| Formula | Space group | System | Method | Remark | Surface energy [J/m^2] |
|---|---|---|---|---|---|
| RhNiP | P-62m | (10-10) surface, 5.1 Å film | SevenNet-0 (machine-learned potential) | - | 1.29 |
| Y₃CuZn₂ | P4/mmm, #123 | (101) face, 6.6 Å thick layer | PET-OMAD-S (machine-learned potential) | - | 1.16 |
| TiAgZnIn | P4mm, #99 | (110) face, 4.2 Å thick layer | HSEsol | doubtful: it includes the strain energy of another functional's geometry | 1.31 |
| In₂SnSe | I4̄2d, #122 | (110) face, 9.0 Å thick layer | LDA | doubtful: it includes the strain energy of another functional's geometry | 0.46 |
| MgLa₂Al | P4/mmm, #123 | (110) face, 8.0 Å thick layer | HSE06 | doubtful: it includes the strain energy of another functional's geometry | 0.89 |
| Ti3Cr2N5 | Immm | (001) surface, 14.6 Å film | PET-OMat-S (machine-learned potential) | - | 2.27 |
| WPd2Ag | P4/mmm | (110) surface, 3.9 Å film | HSE12s | doubtful: it includes the strain energy of another functional's geometry | 1.75 |
| RaSnF₆ | R3̄, #148 | (112̄0) face, 3.8 Å thick layer | HISS+SOC | doubtful: it includes the strain energy of another functional's geometry | 0.24 |
| orthorhombic LaTiO₃ | - | (100) face, 8.4 Å thick layer | MACE-MPA-0 (machine-learned potential) | - | 1.00 |
| NiAs-type NbS | P63/mmc | (10-10) surface, 14.1 Å film | LDA | doubtful: it includes the strain energy of another functional's geometry | 1.22 |
| CoPtNi₃ | R3m, #160 | (112̄0) face, 6.4 Å thick layer | LDA | doubtful: it includes the strain energy of another functional's geometry | 2.96 |
| MnPt₂Cu₆ | C2/m, #12 | (100) face, 21.0 Å thick layer | r2SCAN | not the ground state | 1.86 |
| Y₂GeAs | Cmcm, #63 | (010) face, 11.1 Å thick layer | mBEEF | doubtful: it includes the strain energy of another functional's geometry | 0.75 |
| BSi₂As | I4̄2d, #122 | (110) face, 5.4 Å thick layer | r2SCAN | - | 1.64 |
| TaCo₄Al₅ | P4/mmm, #123 | (110) face, 6.0 Å thick layer | PET-OMat-S (machine-learned potential) | - | 2.07 |
| Bi2O2Se | C2/c | (001) surface, 8.6 Å film | LDA | - | 0.61 |
| BaZn3Ga | I4mm | (100) surface, 9.0 Å film | LDA | doubtful: it includes the strain energy of another functional's geometry | 0.90 |
| VWPd₄ | P4/mmm, #123 | (110) face, 5.8 Å thick layer | HSE06 | doubtful: it includes the strain energy of another functional's geometry | 2.02 |
| Ir₂Co₃Ag | P3m1, #156 | (112̄0) face, 8.0 Å thick layer | PBEsol | - | 2.50 |
| Sc₅CoNi₄ | P4/mmm, #123 | (110) face, 6.6 Å thick layer | r2SCAN | doubtful: it includes the strain energy of another functional's geometry | 1.56 |
| YCu3P2 | C2/m | (001) surface, 19.0 Å film | r2SCAN | doubtful: it includes the strain energy of another functional's geometry | 1.00 |
| SrThCl₆ | R3̄, #148 | (101̄0) face, 5.9 Å thick layer | PBEsol | - | 0.06 |
| Heusler ScPt₂In | - | (110) face, 11.5 Å thick layer | r2SCAN | - | 1.16 |
| NbRuGe | P6̄m2, #187 | (112̄0) face, 8.5 Å thick layer | r2SCAN | - | 2.38 |
| TaNbGe | Pnma, #62 | (001) face, 4.2 Å thick layer | SevenNet-l3i5 (machine-learned potential) | - | 1.94 |
| CaMgSi₂P₄ | I4̄, #82 | (100) face, 15.8 Å thick layer | PBEsol | - | 0.84 |
| B-Ta₂O₅ | - | (110) face, 9.1 Å thick layer | r2SCAN | - | 1.14 |
| D023 MgAg₃ | - | (100) face, 10.2 Å thick layer | SCAN+rVV10 | doubtful: it includes the strain energy of another functional's geometry | 1.24 |
| ScIrO₄ | P2₁/c, #14 | (001) face, 7.0 Å thick layer | r²SCAN+rVV10 | - | 1.59 |
| Ta2RuAl3 | P63/mmc | (10-10) surface, 4.4 Å film | PBEsol | - | 2.15 |
| GeTe₂ | I4̄2d, #122 | (110) face, 12.3 Å thick layer | PET-OMAD-S+D3(BJ) (machine-learned potential) | - | 0.48 |
| ZnCN₂ | R3̄m, #166 | (101̄0) face, 9.3 Å thick layer | PET-MAD-S 1.6+D3(BJ) (machine-learned potential) | - | 1.01 |